First-principles data

Q: What does PET-OMAD-S (machine-learned potential) give for RuNiGaAl (P4mm) (-1% biaxial strain in the (001) plane)?
A: The strain energy is 2.507 meV/atom and the average in-plane normal stress (+ tensile, − compressive) is -3.201 GPa.

Task: estimate the DFT-PBE result for LiPb2O6I (Fm-3m) (+3% biaxial strain in the (111) plane).
Answer: strain energy 9.018 meV/atom and average in-plane normal stress (+ tensile, − compressive) 3.515 GPa

Task: estimate the DFT-PBE result for Sn2Ge3Si3 (Cm) (+1.6% uniaxial strain along [001], other dimensions held).
Answer: strain energy 2.147 meV/atom and axial stress under uniaxial loading (tensile positive) 1.744 GPa

Task: estimate the PET-OMat-S (machine-learned potential) result for MnLiPO4 (Pnma, orthorhombic) ((001) biaxial strain, ε = -2.4%).
Answer: strain energy 7.280 meV/atom and average in-plane normal stress (+ tensile, − compressive) -4.476 GPa